Relaxed structures from a DFT study of interstitial W at the perfect screw dislocation in Si (Fd-3m)

They can include metastable forms and reference structures, such as a clean host or a free molecule. Learned potentials proposed many of the starting structures, and made any amorphous part.

The defect in the dipole's cell (Si576W, charge +2, net moment 0.9 μB), relaxed in r2SCAN:
577
Lattice="20.3435 -18.8596 1.9249 19.8426 18.8596 -1.9245 0 0 15.3992" pbc="T T T"
Si 28.889 9.814 -0.952
Si 13.283 8.964 -0.693
Si 26.654 9.075 -0.732
Si 13.277 6.608 -0.627
Si 15.503 9.766 -0.554
Si 24.41 13.009 -0.577
Si 17.762 5.874 -0.463
Si 24.438 5.927 -0.531
Si 19.979 6.68 -0.452
Si 19.972 9.038 -0.497
Si 22.193 9.843 -0.537
Si 15.504 12.124 -0.521
Si 22.188 12.203 -0.488
Si 17.719 12.935 -0.46
Si 17.789 3.519 -0.32
Si 17.699 15.295 -0.343
Si 19.911 16.104 -0.301
Si 19.845 18.456 -0.055
Si 13.567 -0.452 0.048
Si 32.224 0.319 -0.014
Si 15.732 0.363 -0.028
Si 39.052 0.403 0.004
Si 5.594 0.442 0.079
W 34.58 1.145 0.146
Si 28.801 0.539 0.283
Si 24.652 -3.501 0.394
Si 13.501 -2.811 0.361
Si 5.485 2.786 0.357
Si 34.475 3.558 0.401
Si 26.874 -2.693 0.54
Si 11.315 -3.7 0.644
Si 32.241 2.63 0.643
Si 7.716 3.51 0.608
Si 11.304 -6.019 0.719
Si 7.709 5.885 0.703
Si 29.143 -6.672 0.837
Si 30.014 6.668 0.857
Si 30.02 9.029 0.926
Si 9.053 -6.686 1.045
Si 9.924 6.651 1.049
Si 9.925 9.015 0.968
Si 31.355 -5.902 1.18
Si 27.76 6.006 1.176
Si 12.16 9.759 1.189
Si 25.544 9.85 1.239
Si 31.349 -3.526 1.282
Si 12.201 2.677 1.348
Si 27.749 3.687 1.257
Si 14.408 5.842 1.343
Si 25.543 12.214 1.299
Si 6.761 -2.664 1.377
Si 16.63 6.641 1.438
Si 23.322 6.706 1.404
Si 16.625 8.998 1.387
Si 23.317 9.064 1.37
Si 18.843 9.806 1.425
Si 14.376 12.906 1.389
Si 4.543 -3.487 1.497
Si 33.579 -2.807 1.535
Si 25.566 2.795 1.533
Si 14.422 3.484 1.492
Si 21.104 5.902 1.479
Si 18.836 12.165 1.463
Si 21.055 12.967 1.459
Si 10.282 -0.549 1.603
Si 18.915 2.735 1.637
Si 21.126 3.545 1.615
Si 21.027 15.322 1.598
Si 25.511 0.435 1.839
Si 33.335 -0.478 1.862
Si 23.344 -0.381 1.914
Si 2.193 0.419 1.902
Si 12.401 0.354 1.883
Si 18.987 0.384 1.904
Si 16.78 -0.431 1.954
Si 6.673 -0.339 2.026
Si 35.751 0.33 2.024
Si 19.166 -16.113 2.189
Si 21.376 -15.301 2.204
Si 21.282 -3.538 2.208
Si 16.831 -2.784 2.187
Si 21.35 -12.946 2.332
Si 19.09 -6.696 2.339
Si 21.31 -5.893 2.35
Si 14.618 -3.587 2.29
Si 23.493 -2.723 2.255
Si 35.619 2.726 2.302
Si 4.363 3.576 2.285
Si 14.661 -12.954 2.437
Si 16.906 -12.212 2.366
Si 23.569 -12.144 2.408
Si 16.876 -9.851 2.424
Si 23.568 -9.786 2.441
Si 19.101 -9.054 2.381
Si 14.63 -5.942 2.422
Si 25.793 -6.625 2.514
Si 10.151 -2.772 2.511
Si 12.41 -9.086 2.623
Si 25.788 -8.981 2.578
Si 12.414 -6.737 2.631
Si 28.045 -3.494 2.584
Si 31.137 3.501 2.646
Si 28.031 -5.862 2.703
Si 8.811 2.868 2.654
Si 31.146 5.862 2.716
Si 28.811 0.556 2.809
Si 8.707 0.563 2.931
Si 28.891 9.83 2.904
Si 7.933 -5.867 3.035
Si 11.057 5.848 3.041
Si 32.504 -6.749 3.103
Si 28.889 2.861 3.102
Si 26.66 9.076 3.145
Si 7.944 -3.498 3.153
Si 30.253 -2.768 3.231
Si 11.058 3.482 3.183
Si 13.282 6.632 3.228
Si 26.659 6.719 3.16
Si 13.276 8.994 3.162
Si 24.437 5.932 3.328
Si 19.97 9.031 3.346
Si 15.502 9.776 3.296
Si 22.191 9.836 3.309
Si 15.495 12.134 3.327
Si 24.407 12.999 3.261
Si 17.755 5.866 3.384
Si 19.975 6.674 3.392
Si 22.187 12.194 3.357
Si 17.715 12.93 3.4
Si 34.704 -3.597 3.452
Si 36.924 -2.823 3.536
Si 3.393 -2.718 3.477
Si 15.562 2.697 3.472
Si 17.778 3.509 3.525
Si 24.453 3.577 3.457
Si 17.697 15.286 3.536
Si 22.244 2.767 3.561
Si 19.905 16.105 3.557
Si 26.774 -0.342 3.712
Si 3.239 -0.378 3.817
Si 15.604 0.355 3.83
Si 22.294 0.416 3.829
Si 39.099 0.394 3.831
Si 19.836 18.455 3.833
Si 13.378 -0.458 3.93
Si 36.913 -0.481 3.857
Si 20.104 -0.402 3.856
Si 5.404 0.437 3.896
Si 32.488 0.379 3.92
Si 22.497 -16.091 4.102
Si 18.01 -15.344 4.127
Si 17.953 -3.567 4.126
Si 20.164 -2.754 4.105
Si 24.639 -3.486 4.241
Si 13.487 -2.803 4.209
Si 30.375 -0.549 4.157
Si 5.473 2.796 4.21
Si 18.004 -12.986 4.28
Si 24.688 -12.929 4.335
Si 20.227 -12.18 4.266
Si 20.22 -9.82 4.309
Si 15.755 -6.722 4.334
Si 22.44 -6.656 4.299
Si 17.974 -5.923 4.259
Si 34.476 3.502 4.269
Si 13.534 -12.237 4.441
Si 15.759 -9.08 4.367
Si 22.444 -9.017 4.351
Si 24.662 -5.849 4.396
Si 26.858 -2.667 4.362
Si 26.911 -12.148 4.507
Si 13.539 -9.88 4.499
Si 26.911 -9.793 4.519
Si 11.255 -3.524 4.458
Si 32.272 2.692 4.469
Si 7.657 3.686 4.495
Si 11.263 -5.898 4.555
Si 7.669 6.005 4.568
Si 29.148 -6.686 4.692
Si 30.013 6.66 4.706
Si 29.14 -9.044 4.765
Si 9.929 9.024 4.82
Si 30.016 9.022 4.772
Si 9.048 -6.666 4.903
Si 9.921 6.666 4.895
Si 31.4 -6.025 5.018
Si 27.798 5.887 5.038
Si 31.411 -3.706 5.095
Si 27.801 3.512 5.142
Si 12.159 9.77 5.066
Si 25.529 9.873 5.088
Si 6.771 -2.696 5.196
Si 12.211 2.647 5.226
Si 14.407 5.83 5.19
Si 16.625 8.996 5.234
Si 23.311 9.066 5.221
Si 25.529 12.227 5.152
Si 4.55 -3.504 5.333
Si 14.431 3.467 5.346
Si 21.096 5.906 5.328
Si 16.629 6.636 5.287
Si 23.313 6.708 5.256
Si 18.849 9.795 5.273
Si 18.846 12.152 5.311
Si 14.382 12.907 5.252
Si 21.063 12.967 5.306
Si 33.594 -2.817 5.387
Si 25.573 2.785 5.385
Si 21.042 15.325 5.444
Si 8.687 0.532 5.451
Si 18.906 2.735 5.482
Si 21.117 3.55 5.462
Si 33.657 -0.463 5.729
Si 6.569 -0.373 5.73
Si 18.969 0.383 5.73
Si 25.687 0.441 5.657
Si 16.779 -0.434 5.756
Si 23.463 -0.374 5.757
Si 2.197 0.417 5.802
Si 35.812 0.37 5.787
Si 12.297 0.323 5.877
Si 19.15 -16.117 6.02
Si 21.37 -15.312 6.041
Si 16.824 -2.785 6.027
Si 14.613 -3.592 6.135
Si 21.291 -3.529 6.063
Si 23.507 -2.716 6.114
Si 35.673 2.712 6.1
Si 4.355 3.575 6.137
Si 21.353 -12.956 6.18
Si 16.881 -12.209 6.229
Si 19.1 -9.049 6.236
Si 19.094 -6.691 6.193
Si 21.314 -5.886 6.203
Si 14.656 -13.002 6.331
Si 23.573 -12.154 6.257
Si 16.878 -9.85 6.279
Si 23.566 -9.797 6.289
Si 14.63 -5.947 6.263
Si 12.405 -9.087 6.446
Si 25.793 -9.015 6.422
Si 12.406 -6.729 6.431
Si 25.787 -6.652 6.357
Si 28.009 -3.503 6.405
Si 8.82 2.755 6.361
Si 28.012 -5.869 6.545
Si 10.161 -2.882 6.504
Si 31.108 3.497 6.488
Si 31.131 5.864 6.573
Si 30.354 -0.58 6.675
Si 10.263 -0.577 6.781
Si 28.888 9.818 6.751
Si 7.916 -5.862 6.894
Si 30.256 -2.888 6.934
Si 11.041 5.844 6.884
Si 32.504 -6.736 7.001
Si 7.913 -3.497 7.032
Si 11.028 3.476 7.005
Si 26.65 6.728 6.962
Si 13.284 8.961 7.007
Si 26.654 9.076 6.967
Si 28.901 2.762 7.089
Si 13.277 6.606 7.073
Si 15.503 9.766 7.146
Si 24.41 13.009 7.123
Si 17.762 5.874 7.236
Si 24.436 5.927 7.169
Si 19.98 6.678 7.248
Si 19.973 9.035 7.202
Si 22.194 9.842 7.162
Si 15.504 12.124 7.177
Si 22.188 12.202 7.212
Si 17.725 12.916 7.243
Si 34.709 -3.599 7.309
Si 3.415 -2.721 7.319
Si 15.579 2.704 7.332
Si 24.448 3.571 7.304
Si 36.917 -2.789 7.402
Si 22.237 2.767 7.403
Si 17.79 3.519 7.38
Si 17.712 15.268 7.362
Si 19.915 16.099 7.402
Si 32.385 0.322 7.595
Si 22.289 0.413 7.634
Si 13.567 -0.452 7.747
Si 3.371 -0.378 7.677
Si 20.082 -0.402 7.684
Si 26.659 -0.373 7.703
Si 36.881 -0.439 7.68
Si 15.732 0.363 7.671
Si 39.064 0.389 7.709
Si 19.855 18.451 7.65
Si 5.595 0.441 7.778
Si 22.484 -16.089 7.957
Si 18.039 -15.333 7.984
Si 17.943 -3.562 7.973
Si 20.155 -2.753 7.951
Si 28.772 0.538 7.984
Si 18.015 -12.979 8.126
Si 20.233 -12.176 8.113
Si 22.44 -6.661 8.149
Si 17.966 -5.919 8.108
Si 24.646 -3.504 8.095
Si 13.501 -2.811 8.06
Si 5.486 2.786 8.054
Si 34.519 3.479 8.082
Si 24.689 -12.928 8.194
Si 20.225 -9.82 8.157
Si 15.751 -9.078 8.218
Si 22.446 -9.018 8.199
Si 15.746 -6.72 8.185
Si 24.662 -5.862 8.243
Si 26.866 -2.696 8.237
Si 32.306 2.648 8.245
Si 13.519 -12.218 8.293
Si 11.316 -3.7 8.343
Si 7.717 3.51 8.306
Si 26.905 -12.129 8.404
Si 13.522 -9.856 8.352
Si 26.908 -9.778 8.395
Si 11.304 -6.02 8.419
Si 7.71 5.885 8.402
Si 29.145 -6.673 8.536
Si 29.144 -9.036 8.617
Si 30.012 6.675 8.562
Si 30.02 9.034 8.629
Si 9.052 -6.684 8.746
Si 9.925 6.651 8.749
Si 9.925 9.015 8.668
Si 31.363 -5.912 8.88
Si 27.76 6.009 8.875
Si 12.161 9.756 8.89
Si 25.544 9.85 8.94
Si 31.357 -3.54 8.97
Si 12.201 2.677 9.048
Si 27.747 3.691 8.958
Si 14.408 5.841 9.043
Si 25.543 12.215 8.999
Si 6.761 -2.665 9.077
Si 16.63 6.64 9.137
Si 23.323 6.706 9.105
Si 16.625 8.996 9.086
Si 23.317 9.064 9.071
Si 18.846 9.799 9.127
Si 14.38 12.903 9.093
Si 4.543 -3.487 9.198
Si 33.584 -2.807 9.237
Si 25.565 2.795 9.234
Si 14.422 3.483 9.192
Si 21.104 5.902 9.18
Si 18.839 12.155 9.167
Si 21.055 12.964 9.16
Si 10.281 -0.549 9.302
Si 18.915 2.735 9.338
Si 21.126 3.545 9.317
Si 21.028 15.319 9.302
Si 33.476 -0.463 9.538
Si 25.5 0.435 9.541
Si 23.336 -0.381 9.618
Si 2.2 0.417 9.604
Si 12.401 0.353 9.583
Si 18.988 0.384 9.605
Si 35.689 0.37 9.589
Si 16.781 -0.43 9.654
Si 6.673 -0.34 9.726
Si 19.16 -16.119 9.879
Si 21.37 -15.303 9.898
Si 21.28 -3.538 9.908
Si 16.831 -2.784 9.887
Si 35.66 2.713 9.949
Si 21.35 -12.947 10.031
Si 19.09 -6.697 10.039
Si 14.618 -3.586 9.99
Si 23.491 -2.722 9.956
Si 4.366 3.577 9.981
Si 16.881 -12.215 10.072
Si 23.569 -12.145 10.107
Si 16.876 -9.857 10.125
Si 23.568 -9.787 10.14
Si 19.098 -9.054 10.082
Si 14.63 -5.942 10.122
Si 21.308 -5.892 10.05
Si 14.658 -13.018 10.161
Si 25.793 -6.626 10.213
Si 10.151 -2.772 10.21
Si 12.411 -9.085 10.325
Si 25.788 -8.981 10.278
Si 12.415 -6.737 10.331
Si 28.042 -3.496 10.279
Si 31.157 3.479 10.293
Si 28.03 -5.863 10.401
Si 8.81 2.868 10.353
Si 31.154 5.845 10.408
Si 28.799 0.569 10.489
Si 8.707 0.562 10.631
Si 28.892 9.827 10.608
Si 7.933 -5.867 10.737
Si 11.057 5.848 10.741
Si 32.509 -6.753 10.805
Si 28.906 2.87 10.795
Si 26.66 9.076 10.846
Si 7.944 -3.498 10.854
Si 30.256 -2.784 10.91
Si 11.058 3.481 10.882
Si 13.281 6.631 10.929
Si 26.66 6.719 10.86
Si 13.276 8.993 10.863
Si 24.438 5.932 11.029
Si 19.97 9.03 11.05
Si 15.503 9.772 10.996
Si 22.191 9.835 11.01
Si 15.498 12.128 11.028
Si 24.407 12.998 10.962
Si 17.756 5.866 11.084
Si 19.975 6.672 11.094
Si 22.187 12.193 11.059
Si 17.715 12.93 11.098
Si 34.711 -3.601 11.151
Si 36.931 -2.825 11.224
Si 3.393 -2.719 11.179
Si 15.562 2.697 11.173
Si 17.778 3.509 11.225
Si 24.457 3.577 11.159
Si 17.693 15.286 11.226
Si 22.247 2.767 11.264
Si 19.901 16.104 11.259
Si 36.899 -0.478 11.404
Si 26.774 -0.341 11.41
Si 3.239 -0.379 11.521
Si 15.603 0.355 11.53
Si 22.292 0.417 11.532
Si 39.089 0.386 11.533
Si 19.827 18.455 11.531
Si 13.378 -0.458 11.63
Si 20.102 -0.402 11.558
Si 5.404 0.437 11.598
Si 32.518 0.359 11.606
Si 22.501 -16.092 11.794
Si 18.034 -15.34 11.836
Si 17.952 -3.567 11.826
Si 20.164 -2.754 11.805
Si 30.384 -0.557 11.779
Si 24.641 -3.485 11.94
Si 13.487 -2.803 11.909
Si 5.471 2.796 11.909
Si 34.516 3.492 11.931
Si 18.012 -12.983 11.973
Si 24.691 -12.928 12.033
Si 20.231 -12.176 11.965
Si 20.224 -9.818 12.008
Si 15.756 -6.723 12.033
Si 22.442 -6.654 11.998
Si 17.974 -5.922 11.958
Si 13.537 -12.236 12.13
Si 15.758 -9.08 12.065
Si 22.447 -9.014 12.051
Si 24.664 -5.847 12.095
Si 26.862 -2.664 12.06
Si 32.304 2.678 12.132
Si 26.913 -12.146 12.206
Si 13.539 -9.883 12.201
Si 26.914 -9.79 12.218
Si 11.255 -3.523 12.158
Si 7.656 3.686 12.194
Si 11.263 -5.897 12.255
Si 7.669 6.005 12.268
Si 29.154 -6.679 12.39
Si 30.021 6.643 12.401
Si 29.144 -9.039 12.465
Si 9.929 9.025 12.52
Si 30.021 9.01 12.472
Si 9.049 -6.668 12.605
Si 9.921 6.667 12.594
Si 31.408 -6.013 12.716
Si 27.802 5.887 12.737
Si 31.426 -3.689 12.787
Si 27.816 3.515 12.839
Si 12.158 9.774 12.766
Si 25.529 9.873 12.788
Si 6.771 -2.696 12.897
Si 12.211 2.647 12.925
Si 14.407 5.829 12.891
Si 16.626 8.995 12.934
Si 23.311 9.066 12.922
Si 25.529 12.227 12.853
Si 4.55 -3.504 13.035
Si 14.43 3.467 13.046
Si 21.096 5.906 13.029
Si 16.629 6.636 12.988
Si 23.313 6.709 12.956
Si 18.848 9.799 12.975
Si 18.843 12.157 13.012
Si 14.382 12.898 12.952
Si 21.062 12.968 13.006
Si 33.623 -2.81 13.101
Si 25.585 2.786 13.085
Si 21.04 15.326 13.144
Si 8.687 0.532 13.152
Si 18.906 2.736 13.183
Si 21.117 3.55 13.163
Si 33.702 -0.453 13.436
Si 6.569 -0.372 13.431
Si 18.967 0.383 13.431
Si 25.695 0.442 13.358
Si 35.901 0.373 13.374
Si 16.778 -0.434 13.457
Si 23.468 -0.372 13.458
Si 2.192 0.415 13.505
Si 12.297 0.323 13.577
Si 19.179 -16.121 13.715
Si 21.388 -15.312 13.74
Si 16.823 -2.785 13.727
Si 35.749 2.685 13.716
Si 14.613 -3.592 13.835
Si 21.293 -3.527 13.762
Si 23.51 -2.714 13.814
Si 4.357 3.575 13.839
Si 21.36 -12.955 13.877
Si 16.888 -12.208 13.921
Si 19.103 -9.047 13.934
Si 19.096 -6.689 13.892
Si 21.316 -5.884 13.902
Si 14.667 -13.01 14.013
Si 23.578 -12.151 13.956
Si 16.881 -9.85 13.975
Si 23.57 -9.794 13.988
Si 14.63 -5.947 13.961
Si 12.403 -9.083 14.141
Si 25.796 -9.011 14.121
Si 12.405 -6.726 14.131
Si 25.791 -6.648 14.056
Si 28.015 -3.496 14.103
Si 8.819 2.755 14.061
Si 28.016 -5.864 14.244
Si 10.161 -2.882 14.204
Si 31.145 3.461 14.186
Si 30.315 -0.577 14.254
Si 31.139 5.838 14.271
Si 10.263 -0.576 14.481
Si 7.916 -5.862 14.595
Si 30.267 -2.878 14.627
Si 11.04 5.844 14.583
Si 32.501 -6.731 14.702
Si 7.914 -3.496 14.733
Si 11.027 3.477 14.704
Si 26.652 6.726 14.662
Si 28.917 2.765 14.792
Si 34.706 -3.613 15.019
Si 3.413 -2.72 15.02
Si 15.579 2.705 15.031
Si 24.452 3.571 15.001
Si 36.898 -2.784 15.08
Si 22.239 2.766 15.101
Si 22.291 0.413 15.334
Si 3.369 -0.377 15.377
Si 20.084 -0.402 15.383
Si 26.68 -0.37 15.4
Si 36.869 -0.435 15.351
Si 22.489 -16.091 15.659
Si 18.086 -15.332 15.682
Si 17.944 -3.562 15.672
Si 20.156 -2.753 15.65
Si 18.026 -12.978 15.814
Si 20.242 -12.173 15.809
Si 22.443 -6.658 15.848
Si 17.967 -5.919 15.807
Si 24.69 -12.928 15.894
Si 20.229 -9.817 15.855
Si 15.753 -9.078 15.914
Si 22.449 -9.015 15.899
Si 15.746 -6.72 15.884
Si 24.666 -5.859 15.942
Si 13.511 -12.213 15.957
Si 13.521 -9.849 16.046
Si 26.905 -12.128 16.104
Si 26.909 -9.777 16.095
Si 29.144 -9.036 16.316
